We ran r2SCAN+rVV10 on PbBiCuO2Se [P4/nmm] (orbitals: Bi Cu O Pb Se) and found that its calculated band gap of a free layer is 0.65 eV. When 2H-VSe2 [P63/mmc] is calculated with r2SCAN+rVV10, the calculated band gap of a free layer is 0.64 eV. When BiTeI [P3m1] is calculated with r2SCAN+D4, the calculated band gap of a free layer is 1.86 eV.